Simulation summary

crystal, symmetry, case, theory, result
Ag2Ga2S3Te, C2, +3% biaxial strain in the (001) plane, hybrid DFT (HSE06), "calculated smallest direct gap 1.716 eV; energy relative to the unstrained cell 9.942 meV/atom; mean in-plane stress, positive in tension 2.230 GPa"
Ga4AlBP6, P3m1, -, hybrid DFT (HSE06), calculated band gap 1.50 eV